First-principles data

DFT (PBEsol) run on MoNbTe₄, nanosheet finished: mean distance to the nearest neighbour = 2.722 Å, height between the outermost atoms = 3.817 Å, lattice constant a = 3.523 Å, lattice constant b = 6.086 Å, mean distance from the Nb site to its 8 nearest neighbours = 2.919 Å
PBE+U run on Gd₃CuSnS₇ in P6₃ finished: largest spin moment on one atom = 6.860 μB
r²SCAN+D3(BJ) run on Na4SSe in P4/mmm, -2% biaxial strain in the (001) plane (remark: without LO-TO splitting) finished: top optical phonon = 256 cm-1
rigid-ion Morse (force field) run on Sn₂GeSiO₈ in Cmm2, +3% biaxial strain in (010), no Poisson relaxation (remark: without LO-TO splitting) finished: top optical phonon = 883 cm-1